At the DFT (LDA) level, ScInN2 (P-3m1, #164) (remark: doubtful: it includes the strain energy of another functional's geometry) shows a ΔEf of -1.17 eV per atom.
At the hybrid DFT (HSE06) level, Ti2CuAl (Amm2, #38) shows an average DOS within approximately ±0.2 eV of the Fermi level of 0.719 states/eV per atom and an average vF of 3.206 10⁵ m/s.
At the WC level, CuPt-ordered InAlP2 (R3m) (at 1.5 GPa) shows a computed direct band gap of 1.567 eV. Measurements on Al0.5In0.5P (alloy, F-43m) find a smallest direct gap of 2.61 eV (film, 6e+17 carriers per cm³, p-type cladding layer in laser structure, photoreflectance).
At the DFT-PBEsol level, Cd5S3Se2 (I-4m2, #119) (uniaxially strained by +2% along [001]) (remark: without LO-TO splitting) shows a maximum zone-center phonon frequency (no LO-TO splitting) of 281 1/cm.
At the DFT (r2SCAN) level, Sr4S3Se (Pm-3m, #221) shows a density ρ of 3.831 g cm⁻³, a nearest-neighbor distance averaged over all atoms of 3.054 Å, a lattice parameter along the a axis of 6.107 Å and an average distance from the Sr site to its 6 nearest neighbors of 3.054 Å.
At the DFT-PBEsol level, AgCuAsO4 (I-4, #82) (applied [100]–[001] shear of +1.5%) shows a lowest optical phonon frequency at Γ (imaginary shown as negative) of 71.80 1/cm.
At the HSE06+D3(BJ) level, 2H-tantalum disulphide ((0001) biaxial strain, ε = -3%) shows an average DOS within approximately ±0.2 eV of the Fermi level of 0.560 states/eV per atom, a strain energy of 31.99 meV per atom and an average in-plane stress (σxx + σyy)/2 (tensile > 0) of -10.04 GPa.
According to r2SCAN+SOC, TlTeS (P1, #1) ((001) biaxial strain, ε = +2.25%) has an atomic volume of 32.4 Å3/atom.